Relaxed structures from a DFT study of the etch step (*Br)(*O)2ZnBr → the surface without it + ZnBr2(g) (ZnBr2 leaving; once the site has reacted with 2 HBr) on bare amorphous InGaZnO4

They can include metastable forms, forms that only their symmetry keeps from distorting, and reference structures, such as a clean host or a free molecule. Many lattices were held, and may come from another functional. Learned potentials proposed many of the starting structures, and made any amorphous part.

A slab (2 Br, 12 Ga, 8 H, 12 In, 51 O and 12 Zn atoms), relaxed in r2SCAN+rVV10 with the first 49 atoms held:
97
Lattice="10.829 0 0 0.3179 10.7511 0 0 0 25" pbc="T T F"
H 6.159 1.301 6.038
H 9.985 6.903 6
O 6.706 1.677 6.732
H 1.831 8.44 6.737
O 10.09 6.826 6.95
O 8.868 9.608 7.05
H 6.772 5.285 7.134
O 2.513 8.651 7.381
H 3.297 10.146 7.561
Zn 3.717 7.121 7.902
Zn 6.086 3.032 8.03
O 6.423 4.947 7.963
O 2.601 5.678 8.016
In 7.698 0.346 8.124
Zn 0.766 6.134 8.088
Ga 9.493 8.29 8.071
O 3.888 10.652 8.162
O 5.386 7.717 8.442
O 4.489 2.702 9.114
O 0.259 7.92 9.051
O 1.716 3.176 9.243
Zn 1.709 9.127 9.236
Ga 4.83 9.322 9.173
O 7.258 2.042 9.269
In 2.622 1.39 9.402
H 9.552 5.044 9.396
O 10.501 5.272 9.447
O 6.345 10.305 9.376
O 8.415 7.617 9.45
In 3.377 4.463 9.578
In 6.727 6.307 9.645
O 9.246 10.389 9.787
O 0.994 0.127 9.881
O 3.435 8.629 10.243
In 5.629 1.426 10.6
O 8.09 4.944 10.619
O 4.987 5.459 10.582
Ga 10.218 0.599 10.681
O 9.913 2.411 10.734
Zn 8.079 2.971 10.749
In 10.23 7.105 10.838
In 7.68 9.351 10.783
In 0.573 3.853 10.89
O 3.678 0.929 11.12
O 2.184 5.177 11.183
Zn 4.381 7.154 11.381
O 6.287 7.765 11.385
O 6.467 2.804 11.964
Zn 2.419 8.977 11.968
O 0.6 8.503 11.842
O 6.541 0.051 12.044
Zn 5.72 4.551 12.235
O 10.434 5.549 12.214
O 8.796 8.283 12.236
O 1.493 2.461 12.413
Ga 8.696 5.004 12.428
O 9.998 0.343 12.532
Ga 2.887 1.239 12.8
O 3.182 7.283 12.885
Ga 10.231 9.319 12.941
Ga 7.087 7.512 13.149
In 2.351 5.346 13.235
O 7.149 5.657 13.177
O 9.023 3.422 13.324
O 2.894 10.232 13.341
O 4.277 4.601 13.5
In 10.657 2.054 13.677
In 6.289 1.059 13.777
O 4.267 1.709 13.98
O 5.741 8.323 14.295
Zn 3.828 8.319 14.398
O 1.149 4.504 14.718
O 8.28 7.711 14.694
Ga 4.679 3.386 14.816
H 9.375 8.568 14.796
O 10.181 9.263 14.782
O 1.296 1.403 15.006
O 6.479 2.84 14.961
Ga 8.215 3.34 15.016
Zn 2.39 10.466 15.332
O 7.401 10.539 15.337
O 9.338 1.929 15.433
O 2.414 8.597 15.644
Ga 6.932 8.787 15.663
Zn 8.929 0.13 15.889
O 8.844 4.848 15.906
Ga 10.76 5.028 15.961
Zn 0.651 8.342 16.206
In 2.118 2.761 16.307
O 3.784 3.84 16.291
Ga 8.54 6.688 16.274
O 10.433 6.756 16.496
O 7.286 7.707 17.102
O 0.428 3.707 17.24
H 10.535 3.066 17.334
Br 3.126 0.6 17.493
Br 10.436 9.993 17.788

A slab (2 Br, 12 Ga, 8 H, 12 In, 51 O and 12 Zn atoms), relaxed in r2SCAN+rVV10 with the first 49 atoms held:
97
Lattice="10.829 0 0 0.3179 10.7511 0 0 0 25" pbc="T T F"
H 6.159 1.301 6.038
H 9.985 6.903 6
O 6.706 1.677 6.732
H 1.831 8.44 6.737
O 10.09 6.826 6.95
O 8.868 9.608 7.05
H 6.772 5.285 7.134
O 2.513 8.651 7.381
H 3.297 10.146 7.561
Zn 3.717 7.121 7.902
Zn 6.086 3.032 8.03
O 6.423 4.947 7.963
O 2.601 5.678 8.016
In 7.698 0.346 8.124
Zn 0.766 6.134 8.088
Ga 9.493 8.29 8.071
O 3.888 10.652 8.162
O 5.386 7.717 8.442
O 4.489 2.702 9.114
O 0.259 7.92 9.051
O 1.716 3.176 9.243
Zn 1.709 9.127 9.236
Ga 4.83 9.322 9.173
O 7.258 2.042 9.269
In 2.622 1.39 9.402
H 9.552 5.044 9.396
O 10.501 5.272 9.447
O 6.345 10.305 9.376
O 8.415 7.617 9.45
In 3.377 4.463 9.578
In 6.727 6.307 9.645
O 9.246 10.389 9.787
O 0.994 0.127 9.881
O 3.435 8.629 10.243
In 5.629 1.426 10.6
O 8.09 4.944 10.619
O 4.987 5.459 10.582
Ga 10.218 0.599 10.681
O 9.913 2.411 10.734
Zn 8.079 2.971 10.749
In 10.23 7.105 10.838
In 7.68 9.351 10.783
In 0.573 3.853 10.89
O 3.678 0.929 11.12
O 2.184 5.177 11.183
Zn 4.381 7.154 11.381
O 6.287 7.765 11.385
O 6.467 2.804 11.964
Zn 2.419 8.977 11.968
O 6.556 0.092 11.988
O 8.82 8.193 12.059
O 0.601 8.341 12.099
O 10.43 5.44 12.193
Zn 5.712 4.589 12.33
O 1.477 2.417 12.436
O 9.926 0.179 12.517
Ga 8.705 4.933 12.465
Ga 2.962 1.28 12.774
O 3.328 7.409 12.971
Ga 7.227 7.596 13.136
In 2.396 5.519 13.211
O 7.213 5.709 13.222
Ga 10.081 9.114 13.207
O 2.898 10.29 13.303
In 10.567 1.907 13.523
O 9.002 3.343 13.549
In 6.512 1.313 13.635
O 4.243 4.611 13.588
O 4.376 1.713 13.888
O 6.009 8.597 14.217
Zn 4.093 8.646 14.343
O 8.686 8.182 14.416
O 1.31 4.86 14.828
O 11.038 9.496 14.819
O 7.739 0.138 14.864
O 6.461 3.106 14.893
Ga 4.608 3.319 14.862
O 0.975 1.506 15.142
Zn 2.012 10.512 15.059
Ga 8.104 3.791 15.19
Ga 7.163 9.339 15.518
H 10.43 9.887 15.485
O 8.922 5.392 15.602
O 2.852 8.938 15.795
Ga 10.765 5.236 16.03
Ga 8.871 7.249 16.036
Zn 1.254 8.131 16.105
In 1.805 3.102 16.184
O 3.745 3.319 16.425
O 8.779 2.628 16.455
O 10.693 7.02 16.521
Zn 8.11 0.838 16.707
O 7.566 8.139 16.843
H 9.638 2.943 16.872
Br 5.724 0.237 17.13
O 0.174 3.827 17.136
Br 10.211 10.39 17.734

A slab (2 Br, 12 Ga, 8 H, 12 In, 51 O and 12 Zn atoms), relaxed in r2SCAN+rVV10 with the first 49 atoms held:
97
Lattice="10.829 0 0 0.3179 10.7511 0 0 0 25" pbc="T T F"
H 6.159 1.301 6.038
H 9.985 6.903 6
O 6.706 1.677 6.732
H 1.831 8.44 6.737
O 10.09 6.826 6.95
O 8.868 9.608 7.05
H 6.772 5.285 7.134
O 2.513 8.651 7.381
H 3.297 10.146 7.561
Zn 3.717 7.121 7.902
Zn 6.086 3.032 8.03
O 6.423 4.947 7.963
O 2.601 5.678 8.016
In 7.698 0.346 8.124
Zn 0.766 6.134 8.088
Ga 9.493 8.29 8.071
O 3.888 10.652 8.162
O 5.386 7.717 8.442
O 4.489 2.702 9.114
O 0.259 7.92 9.051
O 1.716 3.176 9.243
Zn 1.709 9.127 9.236
Ga 4.83 9.322 9.173
O 7.258 2.042 9.269
In 2.622 1.39 9.402
H 9.552 5.044 9.396
O 10.501 5.272 9.447
O 6.345 10.305 9.376
O 8.415 7.617 9.45
In 3.377 4.463 9.578
In 6.727 6.307 9.645
O 9.246 10.389 9.787
O 0.994 0.127 9.881
O 3.435 8.629 10.243
In 5.629 1.426 10.6
O 8.09 4.944 10.619
O 4.987 5.459 10.582
Ga 10.218 0.599 10.681
O 9.913 2.411 10.734
Zn 8.079 2.971 10.749
In 10.23 7.105 10.838
In 7.68 9.351 10.783
In 0.573 3.853 10.89
O 3.678 0.929 11.12
O 2.184 5.177 11.183
Zn 4.381 7.154 11.381
O 6.287 7.765 11.385
O 6.467 2.804 11.964
Zn 2.419 8.977 11.968
O 6.553 0.063 12.02
O 0.581 8.408 12.048
O 10.44 5.489 12.203
O 8.82 8.267 12.19
Zn 5.71 4.587 12.295
O 1.455 2.499 12.417
Ga 8.716 4.947 12.435
O 9.918 0.256 12.529
Ga 2.869 1.298 12.778
O 3.229 7.326 12.882
Ga 7.183 7.525 13.127
In 2.373 5.433 13.218
O 7.206 5.657 13.199
Ga 10.179 9.223 13.211
O 2.805 10.314 13.241
O 8.997 3.321 13.348
In 6.28 1.253 13.611
In 10.622 1.928 13.613
O 4.313 4.687 13.641
O 4.27 1.819 13.88
O 5.815 8.289 14.234
Zn 3.952 8.266 14.434
O 8.41 8.009 14.602
O 1.308 4.748 14.837
Ga 4.677 3.383 14.886
O 1.317 1.45 14.983
O 6.518 2.89 14.982
O 10.703 9.68 14.953
Zn 1.95 10.321 15.005
Ga 8.229 3.463 15.058
O 6.919 10.682 15.271
O 9.451 2.082 15.642
O 2.592 8.622 15.63
Ga 6.957 8.844 15.6
O 8.881 5.051 15.703
H 6.814 0.401 16.114
Ga 10.771 5.101 16.058
Ga 8.65 6.895 16.118
In 1.951 3.008 16.169
H 10.086 2.607 16.296
Zn 0.853 8.3 16.284
Zn 9.638 0.12 16.395
O 3.863 3.384 16.476
O 10.49 6.86 16.548
O 0.187 3.571 17.023
O 7.28 7.705 16.978
Br 1.017 10.274 17.878
Br 7.893 0.175 17.968

A slab (2 Br, 12 Ga, 8 H, 12 In, 51 O and 12 Zn atoms), relaxed in r2SCAN+rVV10 with the first 49 atoms held:
97
Lattice="10.829 0 0 0.3179 10.7511 0 0 0 25" pbc="T T F"
H 6.159 1.301 6.038
H 9.985 6.903 6
O 6.706 1.677 6.732
H 1.831 8.44 6.737
O 10.09 6.826 6.95
O 8.868 9.608 7.05
H 6.772 5.285 7.134
O 2.513 8.651 7.381
H 3.297 10.146 7.561
Zn 3.717 7.121 7.902
Zn 6.086 3.032 8.03
O 6.423 4.947 7.963
O 2.601 5.678 8.016
In 7.698 0.346 8.124
Zn 0.766 6.134 8.088
Ga 9.493 8.29 8.071
O 3.888 10.652 8.162
O 5.386 7.717 8.442
O 4.489 2.702 9.114
O 0.259 7.92 9.051
O 1.716 3.176 9.243
Zn 1.709 9.127 9.236
Ga 4.83 9.322 9.173
O 7.258 2.042 9.269
In 2.622 1.39 9.402
H 9.552 5.044 9.396
O 10.501 5.272 9.447
O 6.345 10.305 9.376
O 8.415 7.617 9.45
In 3.377 4.463 9.578
In 6.727 6.307 9.645
O 9.246 10.389 9.787
O 0.994 0.127 9.881
O 3.435 8.629 10.243
In 5.629 1.426 10.6
O 8.09 4.944 10.619
O 4.987 5.459 10.582
Ga 10.218 0.599 10.681
O 9.913 2.411 10.734
Zn 8.079 2.971 10.749
In 10.23 7.105 10.838
In 7.68 9.351 10.783
In 0.573 3.853 10.89
O 3.678 0.929 11.12
O 2.184 5.177 11.183
Zn 4.381 7.154 11.381
O 6.287 7.765 11.385
O 6.467 2.804 11.964
Zn 2.419 8.977 11.968
O 6.578 0.064 12.027
O 0.601 8.396 12.058
O 10.447 5.515 12.213
O 8.829 8.272 12.181
O 1.473 2.425 12.278
Zn 5.743 4.591 12.295
Ga 8.714 4.984 12.425
O 9.942 0.234 12.521
Ga 2.887 1.267 12.835
O 3.244 7.298 12.916
Ga 7.198 7.562 13.122
In 2.442 5.37 13.219
O 7.223 5.701 13.218
Ga 10.192 9.219 13.202
O 8.997 3.354 13.267
O 3.05 10.192 13.273
In 10.648 1.97 13.526
In 6.328 1.234 13.631
O 4.365 4.663 13.656
O 4.329 1.801 13.895
O 5.896 8.377 14.233
Zn 4.008 8.44 14.322
O 8.51 8.032 14.597
O 1.558 1.45 14.676
O 1.319 4.52 14.768
Ga 4.728 3.363 14.909
O 10.886 9.64 14.916
O 6.578 2.86 15.008
Ga 8.338 3.321 15.023
Zn 2.058 10.339 14.999
O 9.55 1.958 15.399
O 6.957 10.674 15.358
Ga 7.053 8.822 15.638
O 2.689 8.66 15.694
O 8.978 4.91 15.753
Ga 10.853 5.046 15.927
Zn 0.957 8.075 15.855
Ga 8.682 6.789 16.024
H 6.94 0.407 16.146
Zn 9.874 0.257 16.242
In 2.024 2.72 16.231
O 10.558 6.809 16.386
O 3.872 3.396 16.473
O 7.248 7.483 16.867
O 0.603 3.929 17.307
Br 1.174 0.641 17.73
H 10.767 3.425 17.791
Br 8.745 10.213 17.883

A slab (2 Br, 12 Ga, 8 H, 12 In, 51 O and 12 Zn atoms), relaxed in r2SCAN+rVV10 with the first 49 atoms held:
97
Lattice="10.829 0 0 0.3179 10.7511 0 0 0 25" pbc="T T F"
H 6.159 1.301 6.038
H 9.985 6.903 6
O 6.706 1.677 6.732
H 1.831 8.44 6.737
O 10.09 6.826 6.95
O 8.868 9.608 7.05
H 6.772 5.285 7.134
O 2.513 8.651 7.381
H 3.297 10.146 7.561
Zn 3.717 7.121 7.902
Zn 6.086 3.032 8.03
O 6.423 4.947 7.963
O 2.601 5.678 8.016
In 7.698 0.346 8.124
Zn 0.766 6.134 8.088
Ga 9.493 8.29 8.071
O 3.888 10.652 8.162
O 5.386 7.717 8.442
O 4.489 2.702 9.114
O 0.259 7.92 9.051
O 1.716 3.176 9.243
Zn 1.709 9.127 9.236
Ga 4.83 9.322 9.173
O 7.258 2.042 9.269
In 2.622 1.39 9.402
H 9.552 5.044 9.396
O 10.501 5.272 9.447
O 6.345 10.305 9.376
O 8.415 7.617 9.45
In 3.377 4.463 9.578
In 6.727 6.307 9.645
O 9.246 10.389 9.787
O 0.994 0.127 9.881
O 3.435 8.629 10.243
In 5.629 1.426 10.6
O 8.09 4.944 10.619
O 4.987 5.459 10.582
Ga 10.218 0.599 10.681
O 9.913 2.411 10.734
Zn 8.079 2.971 10.749
In 10.23 7.105 10.838
In 7.68 9.351 10.783
In 0.573 3.853 10.89
O 3.678 0.929 11.12
O 2.184 5.177 11.183
Zn 4.381 7.154 11.381
O 6.287 7.765 11.385
O 6.467 2.804 11.964
Zn 2.419 8.977 11.968
O 6.551 0.063 12.023
O 0.612 8.375 12.066
O 10.446 5.504 12.201
O 8.841 8.289 12.157
Zn 5.706 4.579 12.288
O 1.461 2.413 12.391
Ga 8.721 4.963 12.41
O 9.985 0.23 12.552
Ga 2.9 1.252 12.822
O 3.291 7.343 12.933
Ga 7.191 7.491 13.081
In 2.399 5.439 13.227
O 7.193 5.638 13.187
Ga 10.221 9.197 13.235
O 8.97 3.342 13.279
O 2.939 10.221 13.302
In 6.385 1.324 13.591
In 10.634 1.948 13.646
O 4.316 4.664 13.627
O 4.334 1.782 13.893
O 5.968 8.37 14.305
Zn 4.056 8.536 14.314
O 8.501 7.842 14.474
O 1.319 4.565 14.755
Ga 4.707 3.374 14.879
O 1.384 1.374 14.955
O 6.557 2.98 14.956
Ga 8.265 3.575 15.017
O 10.726 9.494 15.03
Zn 1.833 10.241 15.001
O 7.025 0.045 15.18
O 9.461 2.201 15.484
Ga 7.283 8.971 15.454
O 2.847 8.772 15.734
O 8.976 5.11 15.766
H 7.276 0.533 16.014
Ga 9.056 6.99 16.018
Ga 10.881 4.927 16.084
In 2.025 2.889 16.183
H 9.986 2.392 16.299
Zn 1.318 8.054 16.443
O 3.917 3.373 16.478
O 10.832 6.731 16.461
Zn 9.756 9.903 16.828
O 8.25 8.399 16.94
O 0.363 3.519 17.158
Br 8.144 0.793 17.945
Br 0.803 9.513 18.321

A slab (2 Br, 12 Ga, 8 H, 12 In, 51 O and 12 Zn atoms), relaxed in r2SCAN+rVV10 with the first 49 atoms held:
97
Lattice="10.829 0 0 0.3179 10.7511 0 0 0 25" pbc="T T F"
H 6.159 1.301 6.038
H 9.985 6.903 6
O 6.706 1.677 6.732
H 1.831 8.44 6.737
O 10.09 6.826 6.95
O 8.868 9.608 7.05
H 6.772 5.285 7.134
O 2.513 8.651 7.381
H 3.297 10.146 7.561
Zn 3.717 7.121 7.902
Zn 6.086 3.032 8.03
O 6.423 4.947 7.963
O 2.601 5.678 8.016
In 7.698 0.346 8.124
Zn 0.766 6.134 8.088
Ga 9.493 8.29 8.071
O 3.888 10.652 8.162
O 5.386 7.717 8.442
O 4.489 2.702 9.114
O 0.259 7.92 9.051
O 1.716 3.176 9.243
Zn 1.709 9.127 9.236
Ga 4.83 9.322 9.173
O 7.258 2.042 9.269
In 2.622 1.39 9.402
H 9.552 5.044 9.396
O 10.501 5.272 9.447
O 6.345 10.305 9.376
O 8.415 7.617 9.45
In 3.377 4.463 9.578
In 6.727 6.307 9.645
O 9.246 10.389 9.787
O 0.994 0.127 9.881
O 3.435 8.629 10.243
In 5.629 1.426 10.6
O 8.09 4.944 10.619
O 4.987 5.459 10.582
Ga 10.218 0.599 10.681
O 9.913 2.411 10.734
Zn 8.079 2.971 10.749
In 10.23 7.105 10.838
In 7.68 9.351 10.783
In 0.573 3.853 10.89
O 3.678 0.929 11.12
O 2.184 5.177 11.183
Zn 4.381 7.154 11.381
O 6.287 7.765 11.385
O 6.467 2.804 11.964
Zn 2.419 8.977 11.968
O 0.61 8.462 11.865
O 6.552 0.061 12.032
O 10.443 5.516 12.213
O 8.83 8.273 12.202
Zn 5.695 4.578 12.295
O 1.44 2.439 12.43
Ga 8.713 4.974 12.42
O 9.947 0.264 12.538
Ga 2.886 1.269 12.801
O 3.261 7.347 12.936
Ga 7.147 7.511 13.111
Ga 10.276 9.207 13.124
In 2.372 5.44 13.231
O 7.18 5.652 13.189
O 8.973 3.364 13.323
O 2.924 10.245 13.287
In 6.363 1.314 13.6
O 4.289 4.658 13.624
In 10.586 1.941 13.681
O 4.314 1.782 13.887
O 5.858 8.391 14.297
Zn 3.934 8.51 14.396
O 8.368 7.877 14.58
O 1.289 4.687 14.826
O 10.909 9.324 14.806
Ga 4.67 3.367 14.879
O 1.32 1.431 15.003
O 6.521 2.969 14.961
Ga 8.229 3.564 15.046
Zn 1.831 10.305 14.963
O 6.957 0.052 15.253
Ga 7.132 8.981 15.493
O 9.35 2.149 15.566
O 8.893 5.11 15.8
O 2.742 8.812 15.826
H 7.08 0.554 16.089
Ga 10.812 5.013 16.134
Ga 8.888 6.981 16.089
In 1.97 2.972 16.194
Zn 1.003 8.216 16.214
H 9.927 2.393 16.329
O 3.886 3.363 16.48
O 10.65 6.791 16.6
O 7.879 8.255 17.07
O 0.294 3.572 17.165
Zn 8.84 9.66 18.017
Br 0.308 9.607 18.315
Br 7.115 0.676 18.407

A slab (12 Ga, 8 H, 12 In, 51 O and 11 Zn atoms), relaxed in r2SCAN+rVV10 with the first 49 atoms held:
94
Lattice="10.829 0 0 0.3179 10.7511 0 0 0 25" pbc="T T F"
H 6.159 1.301 6.038
H 9.985 6.903 6
O 6.706 1.677 6.732
H 1.831 8.44 6.737
O 10.09 6.826 6.95
O 8.868 9.608 7.05
H 6.772 5.285 7.134
O 2.513 8.651 7.381
H 3.297 10.146 7.561
Zn 3.717 7.121 7.902
Zn 6.086 3.032 8.03
O 6.423 4.947 7.963
O 2.601 5.678 8.016
In 7.698 0.346 8.124
Zn 0.766 6.134 8.088
Ga 9.493 8.29 8.071
O 3.888 10.652 8.162
O 5.386 7.717 8.442
O 4.489 2.702 9.114
O 0.259 7.92 9.051
O 1.716 3.176 9.243
Zn 1.709 9.127 9.236
Ga 4.83 9.322 9.173
O 7.258 2.042 9.269
In 2.622 1.39 9.402
H 9.552 5.044 9.396
O 10.501 5.272 9.447
O 6.345 10.305 9.376
O 8.415 7.617 9.45
In 3.377 4.463 9.578
In 6.727 6.307 9.645
O 9.246 10.389 9.787
O 0.994 0.127 9.881
O 3.435 8.629 10.243
In 5.629 1.426 10.6
O 8.09 4.944 10.619
O 4.987 5.459 10.582
Ga 10.218 0.599 10.681
O 9.913 2.411 10.734
Zn 8.079 2.971 10.749
In 10.23 7.105 10.838
In 7.68 9.351 10.783
In 0.573 3.853 10.89
O 3.678 0.929 11.12
O 2.184 5.177 11.183
Zn 4.381 7.154 11.381
O 6.287 7.765 11.385
O 6.467 2.804 11.964
Zn 2.419 8.977 11.968
O 0.61 8.453 11.848
O 6.553 0.076 12.022
O 10.447 5.498 12.2
O 8.828 8.251 12.182
Zn 5.688 4.583 12.296
Ga 8.709 4.984 12.426
O 9.918 0.229 12.536
O 1.421 2.509 12.577
Ga 2.863 1.274 12.784
O 3.287 7.389 12.919
Ga 7.176 7.537 13.141
Ga 10.25 9.158 13.117
In 2.336 5.525 13.21
O 7.17 5.661 13.186
O 2.808 10.297 13.278
O 8.997 3.384 13.36
In 6.331 1.288 13.619
O 4.226 4.651 13.591
In 10.516 1.864 13.708
O 4.273 1.753 13.914
O 5.891 8.516 14.226
Zn 4.01 8.444 14.434
O 8.406 7.898 14.598
Ga 4.616 3.373 14.843
O 10.952 9.168 14.763
O 6.458 3 14.931
Ga 8.169 3.597 15.043
O 1.275 5.599 14.96
Zn 1.806 10.185 14.999
O 1.131 1.313 15.159
O 7.049 0.061 15.251
Ga 7.128 8.977 15.542
O 9.139 2.035 15.563
Zn 1.08 7.644 15.632
H 7.774 0.518 15.717
O 8.832 5.121 15.807
O 2.707 8.641 15.754
Ga 10.727 5.139 16.154
Ga 8.732 7.023 16.236
H 9.766 2.267 16.282
In 1.924 2.827 16.258
O 3.785 3.392 16.437
O 10.502 6.87 16.773
O 0.21 3.566 16.959
O 7.478 8.057 17.066

A slab (12 Ga, 8 H, 12 In, 51 O and 11 Zn atoms), relaxed in r2SCAN+rVV10 with the first 49 atoms held:
94
Lattice="10.829 0 0 0.3179 10.7511 0 0 0 25" pbc="T T F"
H 6.159 1.301 6.038
H 9.985 6.903 6
O 6.706 1.677 6.732
H 1.831 8.44 6.737
O 10.09 6.826 6.95
O 8.868 9.608 7.05
H 6.772 5.285 7.134
O 2.513 8.651 7.381
H 3.297 10.146 7.561
Zn 3.717 7.121 7.902
Zn 6.086 3.032 8.03
O 6.423 4.947 7.963
O 2.601 5.678 8.016
In 7.698 0.346 8.124
Zn 0.766 6.134 8.088
Ga 9.493 8.29 8.071
O 3.888 10.652 8.162
O 5.386 7.717 8.442
O 4.489 2.702 9.114
O 0.259 7.92 9.051
O 1.716 3.176 9.243
Zn 1.709 9.127 9.236
Ga 4.83 9.322 9.173
O 7.258 2.042 9.269
In 2.622 1.39 9.402
H 9.552 5.044 9.396
O 10.501 5.272 9.447
O 6.345 10.305 9.376
O 8.415 7.617 9.45
In 3.377 4.463 9.578
In 6.727 6.307 9.645
O 9.246 10.389 9.787
O 0.994 0.127 9.881
O 3.435 8.629 10.243
In 5.629 1.426 10.6
O 8.09 4.944 10.619
O 4.987 5.459 10.582
Ga 10.218 0.599 10.681
O 9.913 2.411 10.734
Zn 8.079 2.971 10.749
In 10.23 7.105 10.838
In 7.68 9.351 10.783
In 0.573 3.853 10.89
O 3.678 0.929 11.12
O 2.184 5.177 11.183
Zn 4.381 7.154 11.381
O 6.287 7.765 11.385
O 6.467 2.804 11.964
Zn 2.419 8.977 11.968
O 0.624 8.419 11.91
O 6.547 0.067 12.02
O 10.448 5.52 12.218
O 8.836 8.27 12.17
Zn 5.724 4.588 12.285
Ga 8.707 4.991 12.426
O 9.944 0.221 12.529
O 1.427 2.427 12.475
Ga 2.895 1.265 12.809
O 3.291 7.355 12.95
Ga 7.19 7.552 13.128
Ga 10.249 9.172 13.137
In 2.41 5.455 13.207
O 7.176 5.691 13.182
O 8.971 3.368 13.277
O 2.988 10.224 13.289
In 6.382 1.288 13.614
O 4.297 4.641 13.607
In 10.541 1.872 13.713
O 4.32 1.763 13.929
O 5.961 8.541 14.263
Zn 4.046 8.544 14.361
O 8.502 7.891 14.554
O 1.329 4.732 14.842
O 10.97 9.323 14.791
Ga 4.716 3.378 14.873
O 1.366 1.37 14.993
O 6.529 2.956 14.957
Ga 8.275 3.451 15.031
Zn 1.895 10.253 14.963
O 7.236 0.063 15.203
O 9.405 2.098 15.542
Ga 7.26 8.999 15.529
H 8.004 0.519 15.61
O 8.876 5.07 15.751
Zn 1.053 7.946 15.846
O 2.752 8.687 15.762
In 2.022 2.963 16.027
Ga 10.743 5.025 15.992
Ga 8.777 6.945 16.143
O 3.875 3.459 16.462
H 10.37 2.807 16.591
O 10.627 6.768 16.575
O 0.218 3.476 17.008
O 7.624 8.033 17.033

A slab (12 Ga, 8 H, 12 In, 51 O and 11 Zn atoms), relaxed in r2SCAN+rVV10 with the first 49 atoms held:
94
Lattice="10.829 0 0 0.3179 10.7511 0 0 0 25" pbc="T T F"
H 6.159 1.301 6.038
H 9.985 6.903 6
O 6.706 1.677 6.732
H 1.831 8.44 6.737
O 10.09 6.826 6.95
O 8.868 9.608 7.05
H 6.772 5.285 7.134
O 2.513 8.651 7.381
H 3.297 10.146 7.561
Zn 3.717 7.121 7.902
Zn 6.086 3.032 8.03
O 6.423 4.947 7.963
O 2.601 5.678 8.016
In 7.698 0.346 8.124
Zn 0.766 6.134 8.088
Ga 9.493 8.29 8.071
O 3.888 10.652 8.162
O 5.386 7.717 8.442
O 4.489 2.702 9.114
O 0.259 7.92 9.051
O 1.716 3.176 9.243
Zn 1.709 9.127 9.236
Ga 4.83 9.322 9.173
O 7.258 2.042 9.269
In 2.622 1.39 9.402
H 9.552 5.044 9.396
O 10.501 5.272 9.447
O 6.345 10.305 9.376
O 8.415 7.617 9.45
In 3.377 4.463 9.578
In 6.727 6.307 9.645
O 9.246 10.389 9.787
O 0.994 0.127 9.881
O 3.435 8.629 10.243
In 5.629 1.426 10.6
O 8.09 4.944 10.619
O 4.987 5.459 10.582
Ga 10.218 0.599 10.681
O 9.913 2.411 10.734
Zn 8.079 2.971 10.749
In 10.23 7.105 10.838
In 7.68 9.351 10.783
In 0.573 3.853 10.89
O 3.678 0.929 11.12
O 2.184 5.177 11.183
Zn 4.381 7.154 11.381
O 6.287 7.765 11.385
O 6.467 2.804 11.964
Zn 2.419 8.977 11.968
O 0.609 8.447 11.893
O 6.552 0.069 12.02
O 10.445 5.51 12.209
O 8.832 8.266 12.177
Zn 5.704 4.582 12.295
Ga 8.71 4.984 12.424
O 9.922 0.252 12.533
O 1.437 2.44 12.46
Ga 2.889 1.265 12.792
O 3.27 7.352 12.938
Ga 7.175 7.544 13.133
Ga 10.239 9.192 13.129
In 2.369 5.453 13.226
O 7.18 5.671 13.191
O 8.993 3.377 13.343
O 2.917 10.251 13.293
In 6.358 1.283 13.615
O 4.27 4.633 13.604
In 10.563 1.911 13.678
O 4.308 1.746 13.906
O 5.901 8.507 14.252
Zn 3.991 8.526 14.374
O 8.442 7.906 14.569
O 10.931 9.35 14.788
O 6.495 2.968 14.94
Ga 4.651 3.353 14.867
O 1.284 4.792 14.863
Ga 8.197 3.564 15.04
Zn 1.852 10.31 14.984
O 1.248 1.427 15.059
O 7.108 0.049 15.242
Ga 7.166 8.973 15.542
O 9.237 2.069 15.575
H 7.838 0.496 15.709
O 8.849 5.098 15.805
Zn 1.012 7.966 15.84
O 2.703 8.726 15.759
Ga 10.742 5.043 16.137
In 1.927 3.027 16.167
Ga 8.746 6.973 16.164
H 9.85 2.331 16.303
O 3.847 3.37 16.461
O 10.577 6.828 16.599
O 7.553 8.028 17.047
O 0.217 3.562 17.116
